Computed values

According to BLYP, Sc3WHf3N8 (R-3m, #166) (remark: doubtful: it includes the strain energy of another functional's geometry) has an E_form of -1.80 eV atom⁻¹.
At the r2SCAN level, V2Au3Zn (P4/mmm, #123) (remark: not the ground state; doubtful) shows an E_form of -0.03 eV atom⁻¹.
At the RPA@r²SCAN level, InSbO4 (Cmmm, #65) shows an E_form of -1.71 eV atom⁻¹.
According to r2SCAN, TaCu2 (I4/mmm, #139) has an E_form of 0.11 eV atom⁻¹.
At the PBEsol level, Rh2Au (P-3m1, #164) shows an E_form of 0.13 eV atom⁻¹.
At the r2SCAN level, TaNbCN (R-3m) shows an E_form of -0.96 eV atom⁻¹.
At the SevenNet-l3i5 (machine-learned potential) level, Ga3BN2P2 (P3m1) shows an E_form of -0.22 eV atom⁻¹.
At the HSE06 level, RuIrNi3Al5 (Cm, #8) shows an E_form of -0.65 eV atom⁻¹.